Calculated properties

| crystal | space group | case | functional | remark | result |
|---|---|---|---|---|---|
| rhombohedral Hf₄Ti₄C₅ | R3m, No. 160 | phosphorus on the carbon site (site 3 of 3), sublattice concentration 1/10 | HISS | - | N(E) within ~0.4 eV of E_F 0.296 states/eV per atom |
| orthorhombic Sc₂Zn₃Si | Fmmm, No. 69 | neutral zinc monovacancy (site 2 of 2), 36-atom supercell | DFT-HSE06 | - | N(E) within ~0.4 eV of E_F 0.417 states/eV per atom |
| monoclinic Y₆Se₂S₃ | C2/m, No. 12 | lutetium on the yttrium site (next to 6 S), sublattice concentration 1/18 | DFT-PBEsol | - | N(E) within ~0.4 eV of E_F 0.587 states/eV per atom |
| tetragonal Cu₃SbSe₄ | I4̄2m, No. 121 | lead on the copper site (site 2 of 2), 8.33% Pb doping | DFT-r2SCAN | - | N(E) within ~0.4 eV of E_F 0.397 states/eV per atom |
| trigonal TiTa₃V₈ | P3m1, No. 156 | - | DFT-r2SCAN | - | N(E) within ~0.4 eV of E_F 1.219 states/eV per atom |
| LiRuO3 | C2/m | - | DFT-PBEsol | - | N(E) within ~0.4 eV of E_F 0.456 states/eV per atom; G_H 54.73 GPa; polycrystalline Young's modulus (Hill) 138.9 GPa; Hill-averaged Poisson ratio 0.269 |
| hexagonal Ti₂Sn | P6₃/mmc, No. 194 | zirconium on the titanium site (14-fold site), sublattice concentration 1/24 | DFT-HSE06 | - | N(E) within ~0.4 eV of E_F 0.431 states/eV per atom |
| tetragonal GdPt₂Si₂ | P4/nmm, No. 129 | cobalt on the platinum site (5-fold site), 12.5% Co doping | DFT-PBEsol | - | N(E) within ~0.4 eV of E_F 0.548 states/eV per atom; near-E_F spin polarization -12.69 %; total magnetization of the cell 28.17 μ_B; largest local spin magnetic moment μ_spin 6.995 μ_B |
| orthorhombic BaNiGe | Pnma, No. 62 | silicon on the germanium site, sublattice concentration 1/8 | DFT-r2SCAN | - | N(E) within ~0.4 eV of E_F 0.567 states/eV per atom |
| rhombohedral Au₂Ag₂In | R3m, No. 160 | neutral silver monovacancy (next to 9 Ag and 3 In), 35-atom supercell | DFT-PBEsol | doubtful | N(E) within ~0.4 eV of E_F 0.329 states/eV per atom |
| cubic Ru (ruthenium) | Fm3̄m, No. 225 | substitutional copper, sublattice concentration 1/27 | DFT-r2SCAN | - | N(E) within ~0.4 eV of E_F 0.980 states/eV per atom |
| tetragonal Ta₄NbW₁₁ | P4̄m2, No. 115 | - | DFT-HSE06 | - | N(E) within ~0.4 eV of E_F 0.402 states/eV per atom |
| NbTe5 | Cmcm | - | r²SCAN+D3(BJ) | - | N(E) within ~0.4 eV of E_F 0.433 states/eV per atom |
| Sn5Te6 | C2/m | Se substituting for Te (site 1 of 3), 1 in 18 | HISS | - | N(E) within ~0.4 eV of E_F 0.423 states/eV per atom |
| tetragonal Y₂IrPt₃Al₄ | P4̄m2, No. 115 | lanthanum on the yttrium site, sublattice concentration 1/8 | DFT-PBEsol | - | N(E) within ~0.4 eV of E_F 0.550 states/eV per atom |
| tetragonal Ag₃Cu₂NiSn₂ | P4̄m2, No. 115 | - | DFT (LDA) | - | N(E) within ~0.4 eV of E_F 0.351 states/eV per atom |
| rock-salt indium arsenide | - | bromine on the arsenic site, sublattice concentration 1/16 | DFT-r2SCAN | doubtful | N(E) within ~0.4 eV of E_F 0.459 states/eV per atom |
| In2HgTe2 | P-1 | Pb substituting for In (next to 2 Hg and 4 Te), 1 in 12 | DFT-r2SCAN | - | N(E) within ~0.4 eV of E_F 0.332 states/eV per atom |
| tetragonal Sr₃ScIn₁₂ | P4/mmm, No. 123 | cadmium on the indium site (site 3 of 5), sublattice concentration 1/24 | DFT-HSE06 | - | N(E) within ~0.4 eV of E_F 0.406 states/eV per atom |
| orthorhombic La₃Ga₃Ge | Imm2, No. 44 | neutral gallium monovacancy (next to 2 Ga), 35-atom supercell | DFT-r2SCAN | - | N(E) within ~0.4 eV of E_F 0.751 states/eV per atom |
| tetragonal CaPd₄In₂ | P4₂/mnm, No. 136 | - | DFT-HSE06 | - | N(E) within ~0.4 eV of E_F 0.382 states/eV per atom |
| tetragonal Ba₃LaTi₄O₁₂ | P4/mmm, No. 123 | - | DFT-r2SCAN | - | N(E) within ~0.4 eV of E_F 0.200 states/eV per atom |
| hexagonal Nb₂WMoSe₈ | P6̄m2, No. 187 | - | r²SCAN+D3(BJ) | - | N(E) within ~0.4 eV of E_F 0.392 states/eV per atom |
| tetragonal La₃ScSn₁₂ | P4/mmm, No. 123 | neutral tin monovacancy (site 5 of 5), 32-atom supercell | DFT-PBEsol | - | N(E) within ~0.4 eV of E_F 0.562 states/eV per atom |
| tetragonal La₄SbTe₇ | P4̄m2, No. 115 | phosphorus on the tellurium site (site 2 of 5), sublattice concentration 1/14 | DFT-PBEsol | - | N(E) within ~0.4 eV of E_F 0.220 states/eV per atom |
| rhombohedral ordered W₀.₁₂₅Mo₀.₈₇₅ | R3̄m, No. 166 | neutral molybdenum monovacancy (site 1 of 3), 32-atom supercell | DFT-HSE06 | doubtful | N(E) within ~0.4 eV of E_F 0.450 states/eV per atom |
| trigonal Sc₃AsS₂ | P3̄m1, No. 164 | silicon on the arsenic site, sublattice concentration 1/4 | DFT-r2SCAN | - | N(E) within ~0.4 eV of E_F 0.409 states/eV per atom |
| trigonal MgYAl₄ | P3̄m1, No. 164 | - | DFT (LDA) | - | N(E) within ~0.4 eV of E_F 0.474 states/eV per atom |
| tetragonal Au₅Ag | P4/mmm, No. 123 | - | DFT-r2SCAN | - | N(E) within ~0.4 eV of E_F 0.279 states/eV per atom |
| tetragonal Mg₆LaSc | P4/mmm, No. 123 | zirconium on the scandium site, sublattice concentration 1/4 | DFT-HSE06 | - | N(E) within ~0.4 eV of E_F 0.437 states/eV per atom |
| TaW5Mo | Fmm2 | - | MN15-L | - | N(E) within ~0.4 eV of E_F 0.431 states/eV per atom |
| cubic NbRu₂Fe | Fm3̄m, No. 225 | neutral niobium on the ruthenium site, 32-atom supercell | DFT (LDA) | - | N(E) within ~0.4 eV of E_F 0.924 states/eV per atom; near-E_F spin polarization -23.39 %; total magnetization of the cell 32.88 μ_B; largest local spin magnetic moment μ_spin 2.988 μ_B |